Simulation summary

According to PBEsol, LaCo4Si in Cmmm has a magnetic moment per atom of 0.5 μ_B/atom. According to LDA, CrFe3Ir4 in I4/mmm (remark: doubtful) has a magnetic moment per atom of 0.5 μ_B/atom. According to HSE06, the FePd2Cu (100) surface in I4/mmm (9.7-Å-thick slab) (remark: doubtful: the cells may be in different spin or electronic states, so their differences needn't come from the stated change) has a magnetic moment per atom of 1.0 μ_B/atom. At the BEEF-vdW level, Fe4Pd3Ni in I4/mmm shows a magnetic moment per atom of 1.6 μ_B/atom. According to HSE06, Sr2TiMnSe6 in P-3m1 has a magnetic moment per atom of 0.3 μ_B/atom. According to r²SCAN-L, GdGa2 in P6/mmm has a magnetic moment per atom of 2.4 μ_B/atom. According to HISS, a 2D sheet of Hf2VS6 in R-3 (thickness of 2 layers) has a magnetic moment per atom of 0.1 μ_B/atom. At the PBEsol level, the NiAgCu2 (11-20) surface in R-3m (7.9-Å-thick slab) shows a magnetic moment per atom of 0.1 μ_B/atom. According to LDA+U, the (0001) surface plane of PuCl3 (plutonium(III) chloride) in P6_3/m (4.2-Å-thick slab) has a magnetic moment per atom of 1.2 μ_B/atom. According to PBEsol, the MgZr3Co2 (101) surface in P4/mmm (5.9-Å-thick slab) has a magnetic moment per atom of 0.0 μ_B/atom. According to rVV10, the UAsS (001) surface in P4/nmm (7.9-Å-thick slab) has a magnetic moment per atom of 0.9 μ_B/atom. According to PBEsol+SOC, CuC4N2H4Cl2 in C2/m has a magnetic moment per atom of 0.1 μ_B/atom.